Computed values

- BaIn2 (space group Imma, no. 74): r²SCAN density 6.23 g/cm³, energy above competing phases -74 meV/atom, cohesive energy 2.93 eV/atom, states at Fermi level 0.19 per eV per atom
- Zr3Sn2(301) slab (space group P4/mbm, no. 127): r²SCAN surface energy 1.50 J/m2
- fluorite-type CuAl2 (space group Fm-3m): PBEsol density 4.16 g/cm³, energy above competing phases -28 meV/atom, states at Fermi level 0.28 per eV per atom; vs expt.: CuAl2 (θ, I4/mcm): density = 4.36 g/cm³
- TiGe (space group Pnma), no spin: r²SCAN energy of formation -0.63 eV/atom
- HoHfGe (space group P4/nmm, no. 129): r²SCAN (remark: 4f moments left out) net moment 0.00 μB/atom
- LuNi2Si2(103) slab (space group I4/mmm, no. 139), no spin: r²SCAN surface energy 1.65 J/m2
- strontium orthogermanate(001) slab (space group I4/mmm, no. 139): r²SCAN surface energy 0.68 J/m2
- β-VTeO4 (space group P21/c), (010) surface: r²SCAN surface energy 0.42 J/m2
- Ag3SbTe3 (space group R-3), neutral Te vacancy: r2SCAN+rVV10 change of the net moment by a vacancy 0.00 μB
- Ag2Ga2TeS3 (space group C2, no. 5): HSE06 with spin-orbit coupling excess of the least direct gap over the band gap by HSE06 with spin-orbit coupling 0.00 eV, narrowing of HSE06's band gap by spin-orbit coupling 0.05 eV
- Hf2MnIr (space group Fm-3m, no. 225): r²SCAN shear modulus 104 GPa, Young's modulus 265 GPa
- CuAu-ordered GaAs0.5P0.5: the study of doping limits (r2SCAN, against HSE06's band edges) n-type doping limit below the conduction-band bottom -0.07 eV, p-type doping limit above the valence-band top -0.77 eV
- Ba3ZnIr2O9 (space group P6_3/mmc, no. 194): r²SCAN density 8.16 g/cm³, energy above competing phases 9 meV/atom, cohesive energy 5.10 eV/atom
- ordered Sn0.5Ge0.5O2 (space group P2_1/c, no. 14): r²SCAN density 6.65 g/cm³, energy above competing phases 35 meV/atom, cohesive energy 4.89 eV/atom
- La4N3F (space group Cmmm, no. 65): r2SCAN+rVV10 shear modulus 62 GPa, Young's modulus 160 GPa
- La7Ta3W4O30 (space group R3, no. 146): HSE06 net moment 0.00 μB/atom